{"formula": "Ru(0001) with a terrace F density of 1.0 per nm²", "case": "etch step *RuO + *F → RuOF(g) (the Ru is an adatom, and takes F from the terrace), cell area 1.01 nm²", "xc": "r2SCAN+rVV10", "remark": "the saddle may be that of another motion", "Bader charge on the reacting F atom in the transition state [e]": -0.66}
{"formula": "Ag(111) with a terrace F density of 3.5 per nm²", "case": "etch step *AgF + *F → AgF2(g) (the Ag is an adatom, and takes F from the terrace), cell area 1.15 nm²", "xc": "r2SCAN+rVV10", "Bader charge on the reacting F atom in the transition state [e]": -0.73}
{"formula": "TiN(111) fully covered by F atoms sitting where the next N layer would be", "case": "reaction F* + H2 → H* + HF, supercell area of 0.93 nm²", "xc": "r2SCAN+rVV10", "Bader charge on the reacting F atom in the transition state [e]": -0.71}
{"formula": "W(110) with a terrace F density of 0.9 per nm²", "case": "etch step *WF2 + *F → WF3(g) (the W is an adatom, and takes F from the terrace), cell area 1.13 nm²", "xc": "r2SCAN+rVV10", "Bader charge on the reacting F atom in the transition state [e]": -0.69}
{"formula": "fluorinated β-Ga2O3(010) with 11.6 F/nm²", "case": "ligand transfer F* + Al(C2H5)3 → C2H5* + AlF(C2H5)2, which hands C2H5 to a top Ga atom (originally bonded to 3 F and 2 O), cell area 1.37 nm²", "xc": "r2SCAN+rVV10", "remark": "the saddle may be that of another motion; the surface is metastable, as it has a lower form", "Bader charge on the reacting F atom in the transition state [e]": -0.78, "Bader charge on the reacting Al atom in the transition state [e]": 2.37, "Bader charge on the reacting C atom in the transition state [e]": -0.30}
{"formula": "amorphous Al2O3 with a surface F density of 7.2 nm⁻²", "case": "reaction Ru(tmm)(CO)3 → Ru(tmm)(CO)2* + CO (Ru(tmm)(CO)3 = tricarbonyl(trimethylenemethane)ruthenium), supercell area of 1.11 nm²", "xc": "r2SCAN+rVV10", "remark": "one patch of a glass that a learned potential made; the slab has a lower form", "Bader charge on the reacting F atom in the transition state [e]": -0.88, "Bader charge on the reacting Ru atom in the transition state [e]": 0.93, "Bader charge on the reacting C atom in the transition state [e]": 1.12}
{"formula": "fluorinated (10-10)-oriented wurtzite ZnO, fluorine areal density 11.9×10¹⁴ cm⁻²", "case": "ligand transfer F* + Si(CH3)3(NMe2) → NMe2* + SiF(CH3)3, which hands NMe2 to a top Zn atom (originally bonded to 4 F and 1 O), cell area 1.34 nm²", "xc": "r2SCAN+rVV10", "remark": "the surface is metastable, as it has a lower form", "Bader charge on the reacting F atom in the transition state [e]": -0.87, "Bader charge on the reacting Si atom in the transition state [e]": 3.00, "Bader charge on the reacting N atom in the transition state [e]": -1.20}